formula  case  theory  remark  core-level Sn 3d binding-energy shift (relative to the perfect crystal) [eV]
cassiterite (O2Sn)  Hg_{Sn}, charge -2, atom: Sn with 6 O at 1.98 to 2.09 Å, 3.2 Å from the defect  HSE06 ΔSCF on r2SCAN geometries  such values missed their lab check, which had only other elements  -1.07